Calculated properties

YTl2BiSe4 in P2/m by HLE16 → mean electronic relative permittivity 8.316, long-wavelength refractive index (mean over directions) 2.884
KCaAs in P4/nmm by r²SCAN → mean electronic relative permittivity 5.186, long-wavelength refractive index (mean over directions) 2.277
LaLiO2 in R-3m by r²SCAN → density 4.133 g/cm³, mean distance to the nearest neighbour 1.946 Å, lattice constant a 3.768 Å, lattice constant c 17.44 Å, mean distance from the Li site to its 2 nearest neighbours 1.778 Å
rhombohedral Zr2In2N in R-3m by r2SCAN+SOC → density of states within about 0.2 eV of the Fermi level 0.446 states/eV per atom